First-principles data

crystal & symmetry & system & theory & remark & result \\
\hline
BaPtAl$_{2}$ & Cmcm, #63 & (001) slab, 14.6-Å-thick slab & HSE06 & - & density of states within about 0.2 eV of the Fermi level 0.455 states/eV per atom \\
IrRhAl$_{4}$ & - & (010) film, around 7 Å in thickness, indices relative to the ordered structure's axes & PBEsol & - & density of states within about 0.2 eV of the Fermi level 0.391 states/eV per atom \\
PtAg$_{3}$Zn$_{4}$ & - & (110) film, approximately 8 Å thick & r2SCAN & - & density of states within about 0.2 eV of the Fermi level 0.330 states/eV per atom \\
La3GeS2 & Immm & (001) surface, 12.5 Å film & r2SCAN+rVV10 & - & density of states within about 0.2 eV of the Fermi level 0.340 states/eV per atom \\
Mn$_{2}$Fe$_{3}$Pd & C2/m, #12 & (010) slab, 7.0-Å-thick slab & PBEsol & doubtful & density of states within about 0.2 eV of the Fermi level 1.353 states/eV per atom; spin polarisation near the Fermi level -13.85 %; largest spin moment on one atom 3.367 μB \\
BaCu$_{2}$P$_{4}$ & Fddd, #70 & (010) slab, 10.0-Å-thick slab & r2SCAN+SOC & - & density of states within about 0.2 eV of the Fermi level 0.147 states/eV per atom \\
Zr$_{2}$PbC MAX phase & - & - & r2SCAN+SOC & - & density of states within about 0.2 eV of the Fermi level 0.396 states/eV per atom \\
KRhF$_{6}$ & R$\bar{3}$m, #166 & - & TASK & - & density of states within about 0.2 eV of the Fermi level 0.853 states/eV per atom; spin polarisation near the Fermi level -100 %; largest spin moment on one atom 1.276 μB \\
AmP & Fm-3m & (001) surface, 14.0 Å film & PBEsol+SOC & - & density of states within about 0.2 eV of the Fermi level 2.120 states/eV per atom; largest spin moment on one atom 5.753 μB; largest orbital moment on one atom, in size 1.146 μB \\
Zr6SiSb2 & P-62m & (10-10) surface, 19.5 Å film & HSE06 & - & density of states within about 0.2 eV of the Fermi level 0.431 states/eV per atom \\
TiTa$_{6}$Nb$_{2}$ & P$\bar{3}$m1, #164 & - & HSE06 & - & density of states within about 0.2 eV of the Fermi level 1.097 states/eV per atom \\
MgHf$_{4}$Zr$_{5}$ & P4/mmm, #123 & - & HSE06 & - & density of states within about 0.2 eV of the Fermi level 0.957 states/eV per atom \\
SrAg$_{3}$Ga & I4mm, #107 & (100) slab, 9.4-Å-thick slab & optB88-vdW & doubtful & density of states within about 0.2 eV of the Fermi level 0.396 states/eV per atom \\
Ag$_{2}$CuAl & P4mm, #99 & (110) slab, 4.3-Å-thick slab & PBEsol & - & density of states within about 0.2 eV of the Fermi level 0.510 states/eV per atom \\
IrNiCu4 & P4/mmm & - & HSE06 & - & density of states within about 0.2 eV of the Fermi level 0.518 states/eV per atom \\
InSn$_{5}$ & - & (010) film, film thickness ca. 14 Å, Miller indices {110} in the underlying tetragonal lattice, Ge substitution at the outermost Sn positions & r2SCAN & - & density of states within about 0.2 eV of the Fermi level 0.460 states/eV per atom \\
PdAgS$_{4}$ & P2/c, #13 & (010) slab, 3.9-Å-thick slab & HSE06 & - & density of states within about 0.2 eV of the Fermi level 0.283 states/eV per atom \\
GaAlAs$_{2}$ & Imm2, #44 & (100) slab, 7.4-Å-thick slab & LDA & doubtful & density of states within about 0.2 eV of the Fermi level 0.344 states/eV per atom \\
Au$_{8}$Sb & I4/mmm, #139 & (110) slab, 12.6-Å-thick slab & optB88-vdW & - & density of states within about 0.2 eV of the Fermi level 0.392 states/eV per atom \\
EuCuGa$_{3}$ & I4mm, #107 & - & HSE06 & not the ground state & density of states within about 0.2 eV of the Fermi level 0.307 states/eV per atom; spin polarisation near the Fermi level 5.74 %; largest spin moment on one atom 6.917 μB \\
Pt3Cu4 & C2/m & (100) surface, 5.2 Å film & HSE06 & - & density of states within about 0.2 eV of the Fermi level 0.345 states/eV per atom \\
Pd$_{6}$Cu$_{5}$Ge & Cmmm, #65 & (010) slab, 6.3-Å-thick slab & HSE06 & doubtful & density of states within about 0.2 eV of the Fermi level 0.273 states/eV per atom \\
La$_{2}$Sc$_{3}$ & R$\bar{3}$m, #166 & - & r2SCAN+SOC & - & density of states within about 0.2 eV of the Fermi level 1.142 states/eV per atom \\
FeSi & Pm$\bar{3}$m, #221 & (110) slab, 17.4-Å-thick slab & PBEsol & - & density of states within about 0.2 eV of the Fermi level 0.329 states/eV per atom \\